Simulation summary

## monoclinic HZO [No. 7], Sr_Hf–W_Hf complex, atomically ordered alloy
DFT-r2SCAN results
metastable donor level (0/+1) above Ev: 0.15 eV
metastable transition level (-4/-3) above Ev: 4.29 eV

## m-zirconium oxide, Ge_Zr–Ti_Zr complex
DFT-r2SCAN results
metastable acceptor level (-1/0) above Ev: 3.29 eV
metastable double acceptor level (-2/-1) above Ev: 2.75 eV